Simulation summary

According to PBE0-D3(BJ)//ωB97X-D3(BJ), the reactant complex of the gas-phase abstraction MoHCp(CO)3 + OH → MoCp(CO)3 + H2O (multiplicity = 2) (remark: not checked against measurements) has a H_rel (298 K, separated reactants as zero) of -43.4 kJ mol⁻¹.
According to r2SCAN-D4//ωB97X-D3(BJ), the product complex of the gas-phase reaction H2O + Si(OH)3(Si(OH)3) → SiH(OH)3 + Si(OH)4 (singlet; second reactant: a molecular model of an oxygen vacancy, which is an Si-Si bond; surface modeled: silica) (remark: not checked against measurements) has a H_rel (298 K, separated reactants as zero) of -182.6 kJ mol⁻¹.